Simulation summary

Task: estimate the LDA result for MoCu<sub>5</sub> (R-3c, no. 167).
Answer: volume 12 Å³ per atom